First-principles data

| crystal | case | theory | remark | result |
|---|---|---|---|---|
| coincidence interface of Al3Sc(111) with N-terminated wurtzite AlN(000-1) | 4:13 coincidence cell, rotation angle 13.9°, AlN strained by 3.2% and 3.2% | DFT (PBEsol) | the same calculation in r2SCAN missed its lab check; an idealized interface; a lower structure may exist | interfacial work of separation, each face keeping its own interfacial atoms 3.73 J/m2 |
| the Σ9 (221)[1-10] symmetric tilt grain boundary in fcc Al | - | RPBE | not checked against measurements | work of separation (W_sep) 1.27 J/m2 |
| Σ13 (31-40) twin boundary in WC-type WC | - | RPBE | not checked against measurements | work of separation (W_sep) 4.10 J/m2 |
| the Σ3 (110)/(114)[1-10] asymmetric tilt grain boundary in bcc Ta | - | DFT (PBEsol) | not checked against measurements; may depend on the cell's size | work of separation (W_sep) 4.43 J/m2 |
| bcc Mo(110)/Mo(110) interface with 12.5 × 10¹⁴ H atoms/cm² between the two sides | listed in order from bottom to top, close-packed rows aligned in plane | r2SCAN meta-GGA | this method missed its lab check; an idealized interface | work of separation for the easiest cleavage plane 4.20 J/m2 |
| Σ67 (972)[-111] symmetric tilt grain boundary in bcc W | - | DFT (PBEsol) | not checked against measurements | work of separation (W_sep) 5.06 J/m2 |
| Σ17 (410)[001] STGB in CsCl-type RhAl | - | r2SCAN meta-GGA | not checked against measurements | work of separation (W_sep) 3.65 J/m2 |
| the Si-terminated fluorite NiSi2(111) / 8 C atoms per nm² / Si-terminated fluorite NiSi2(111) junction | listed from the bottom up, close-packed rows parallel, the two leads aligned | DFT (PBEsol) | the same calculation in r2SCAN missed its lab check; an idealized interface; a lower structure may exist | work of separation for the easiest cleavage plane 2.15 J/m2 |
| Σ83 (119)[1-10] symmetric tilt grain boundary in rock-salt TiC | - | DFT (PBEsol) | not checked against measurements; a lower structure may exist | work of separation (W_sep) 2.56 J/m2 |
| the hcp Ru(0001) / 7 Si atoms per nm² / hcp Ru(0001) junction | listed from the bottom up, close-packed rows parallel | DFT (PBEsol) | the same calculation in r2SCAN missed its lab check; an idealized interface; a lower structure may exist | work of separation for the easiest cleavage plane 4.98 J/m2 |
| Σ5 (210)[001] symmetric tilt grain boundary in diamond-cubic Si | - | r2SCAN meta-GGA | not checked against measurements | work of separation (W_sep) 2.96 J/m2 |
| fluorite-type CoSi2(111)/C (11.4 nm⁻²)/CoSi2(111) junction with both leads Si-terminated | lower layer first, close-packed directions parallel, aligned electrodes | RPBE | the same calculation in r2SCAN missed its lab check; an idealized interface; a lower structure may exist | work of separation for the easiest cleavage plane 1.29 J/m2 |
| Σ41 (540)[001] symmetric tilt grain boundary in rock-salt TiN | - | r2SCAN meta-GGA | not checked against measurements; a lower structure may exist | work of separation (W_sep) 2.88 J/m2 |
| Σ31 (651)[-111] symmetric tilt grain boundary in CsCl-type NiAl | - | r2SCAN meta-GGA | not checked against measurements; a lower structure may exist; may depend on the cell's size | work of separation (W_sep) 2.66 J/m2 |
| Σ3 [1-10]((55-7)/(-1-13)) asymmetric tilt GB of fcc Cu | - | DFT (PBEsol) | not checked against measurements; may depend on the cell's size | work of separation (W_sep) 3.05 J/m2 |
| asymmetric Σ11 (995)/(-3 -3 13) [1-10] tilt grain boundary in face-centered cubic rhodium | - | RPBE | not checked against measurements; a lower structure may exist; the work of separation may be too high; may not be converged; may depend on the cell's size | work of separation (W_sep) 3.28 J/m2 |
| Σ11 (332)[1-10] symmetric tilt grain boundary in CsCl-type RuAl | - | RPBE | not checked against measurements | work of separation (W_sep) 3.75 J/m2 |
| the Σ3 (33-1)/(1 1 13)[1-10] asymmetric tilt grain boundary in fcc Ir | - | DFT (PBEsol) | not checked against measurements; the cut leaves faces that lie above the crystal's plain ones | work of separation (W_sep) 5.50 J/m2 |
| Σ21 (4-21)[11-2] symmetric tilt grain boundary in bcc Nb | - | DFT (PBEsol) | not checked against measurements | work of separation (W_sep) 3.92 J/m2 |
| Σ17(530)[001] symmetric tilt grain boundary of fcc gold | - | DFT (PBEsol) | not checked against measurements | work of separation (W_sep) 2.03 J/m2 |
| Σ3 (112)[1-10] symmetric tilt grain boundary in L12 Al3Sc | - | RPBE | not checked against measurements; the cut leaves faces that lie above the crystal's plain ones | work of separation (W_sep) 2.04 J/m2 |
| the Σ7 (41-50)[0001] symmetric tilt grain boundary in hcp Zr | - | r2SCAN meta-GGA | not checked against measurements; r2SCAN puts another bulk phase lower; a lower structure may exist; the work of separation may be too high; may not be converged; the cut leaves faces that lie above the crystal's plain ones; may depend on the cell's size; the boundary is a wide layer | work of separation (W_sep) 3.37 J/m2 |
| (11-21)[1-100] symmetric tilt grain boundary in AlB2-type TiB2 | - | DFT (PBEsol) | not checked against measurements | work of separation (W_sep) 5.87 J/m2 |
| Σ5 (001) twist grain boundary in CsCl-type IrAl | - | RPBE | not checked against measurements; a lower structure may exist | work of separation (W_sep) 3.03 J/m2 |
| Σ25 (430)[001] symmetric tilt grain boundary in rock-salt MgO | - | r2SCAN meta-GGA | not checked against measurements; the work of separation may be too high; may not be converged; may depend on the cell's size | work of separation (W_sep) 1.72 J/m2 |
| the B20 CoSi(001) / 7.8 C atoms per nm² / B20 CoSi(001) junction | listed from the bottom up, close-packed rows parallel | RPBE | the same calculation in r2SCAN missed its lab check; an idealized interface; a lower structure may exist | work of separation for the easiest cleavage plane 2.31 J/m2 |
| symmetrical tilt grain boundary (22-43)[1-100] in hcp osmium | - | r2SCAN meta-GGA | not checked against measurements | work of separation (W_sep) 5.70 J/m2 |
| (221) TB in MnP-type NiSi | - | RPBE | not checked against measurements; a lower structure may exist; the cut leaves faces that lie above the crystal's plain ones | work of separation (W_sep) 2.27 J/m2 |
| Σ13 coincidence site lattice (510)[001] symmetric tilt boundary in body-centred cubic Fe | - | DFT (PBEsol) | not checked against measurements | work of separation (W_sep) 4.67 J/m2 |
| bcc Mo(110) / 7.5 F atoms per nm² / CsCl-type NiAl(110) junction | sequence from the lowest layer up, 9:6 near-coincidence of surface cells, strains within 2.5%, 16° rotation between one crystal's close-packed rows and the next's | RPBE | the same calculation in r2SCAN missed its lab check; an idealized interface; the parted faces rebuild; a lower structure may exist | work of separation for the easiest cleavage plane 1.03 J/m2 |
| (221) symmetric tilt boundary about the [1-10] axis in rutile-phase SnO2 | - | HSE06 hybrid DFT | not checked against measurements; the cut leaves faces that lie above the crystal's plain ones | work of separation (W_sep) 1.86 J/m2 |
| the (311) twin boundary in rutile TiO2 | - | HSE06 hybrid DFT | not checked against measurements; may depend on the cell's size; the cut leaves faces that lie above the crystal's plain ones | work of separation (W_sep) 1.53 J/m2 |